At the MACE-MPA-0 (machine-learned potential) level, tetragonal Cr₄PtPd₂Ni₃ (space group P4mm, #99) (remark: not the ground state) shows an atomic volume of 13.1 Å³/atom.

At the OFR2 level, orthorhombic V₃RhPt₄ (space group Amm2, #38) (under 16 GPa pressure) shows a calculated energy band gap of 0.00 eV.

At the rev-vdW-DF2 level, trigonal S (space group P3₂21, #154) (remark: doubtful: it relaxed to a cell whose proportions differ from the given one's by over 8%) shows a hole eff. mass (directional harmonic avg.) of 1.553 mₑ.

At the r²SCAN level, Pb2ZnO3 (space group P-3m1) (remark: doubtful: the gap is so narrow that the bands may be inverted) shows an effective mass of electrons of 0.28 mₑ.

According to GGA-PBEsol, Mg4SSe2Te (space group I-42m) has a single-crystal elastic constant C33 of 56.74 GPa, a single-crystal elastic constant C44 of 22.03 GPa, a VRH Poisson's ratio of 0.359, a longitudinal sound speed in the polycrystalline material of 4.548 km s⁻¹, a S-wave velocity of the polycrystalline material of 2.132 km s⁻¹ and a ΘD (elastic) of 238.9 K.

At the GGA-PBEsol level, Cd4SnS5 (space group R-3m) shows an atomic volume of 20.5 Å³/atom.

At the r²SCAN+D3(BJ) level, orthorhombic CF₃I (space group Cmce, #64) (under 0.5 GPa pressure) (remark: without LO-TO splitting) shows an ω_max(Γ) of 1173 cm⁻¹.

According to LDA, trigonal BiGaWO₆ (space group P312, #149) has an effective mass of electrons of 0.64 mₑ.